- α-cristobalite SiO<sub>2</sub>(101) surface with 4.9 single silanol groups per nm², band of the O-H stretch of OH bonded to Hf (the 2nd highest in wavenumber of 3 such; one mode per cell) at the reacting site before the step Hf-O-H* + Hf(NMe2)4 → Hf-O-Hf(NMe2)3* + HNMe2 (earlier: HfCl4 binds at O-H and loses Cl as HCl, then H2O replaces the grafted group's Cl with OH, releasing HCl (three times)), slab model with a cell area of 1.6 nm²: rev-vdW-DF2 mean length of the stretching bonds 0.969 Å